Calculated properties

Within r2SCAN+D3(BJ), HfSn2Se6 (R-3) (biaxial ε∥ = +1%, (0001) plane) is found to have a computed band-gap energy of 0.28 eV.
Within DFT (PBEsol), LaTiPt2Ge2 (P-3m1) is found to have a volume per atom of 18.7 Å³ per atom.
Within HSE12s, manganese sulfide (MnS) (P6_3mc) (remark: not the ground state) is found to have a largest on-site spin moment of 4.603 μ_B. When MnS (P63mc) is measured, the ordered moment is 5 μB (wurtzite, for Mn).
Within PET-MAD-S 1.6 (machine-learned potential), Ti8Ir (I4/mmm) (at 8 GPa) is found to have a volume per atom of 15.5 Å³ per atom.
Within HSE06 hybrid DFT, BaSrGeS4 (P2_1/m) (under uniaxial strain of -1.6% in the [100] direction) is found to have a unit cell dimension a of 6.704 Å, a b of 6.812 Å, a c of 8.611 Å, a density of 3.788 g/cm^3, a nearest-neighbor distance averaged over all atoms of 2.451 Å and a shortest center-to-vertex distance in the S coordination polyhedron of 2.193 Å.
Within vdW-DF3-opt2, B4 magnesium sulfide (wurtzite-type initial configuration) is found to have an enthalpy of formation of -1.58 eV per atom. Experiment gives MgS (Fm-3m) a formation enthalpy of -79.4 kcal/mol (298 K).
Mg2NiAl (P6_3/mmc) (under uniaxial strain of +0.75% in the [1-100] direction) was studied in PET-OMat-S (machine-learned potential), where its energy relative to the unstrained structure equals 0.297 meV atom⁻¹ and its tension-positive uniaxial stress equals 0.736 GPa.
Within r2SCAN meta-GGA, zinc sulfide (ZnS) (P6_3mc) (under uniaxial strain of -1.2% in the [11-20] direction) is found to have a computed Eg (direct) of 2.701 eV. In the lab, unstrained ZnS (sphalerite, F-43m) shows a band gap of 3.6 eV (at Γ).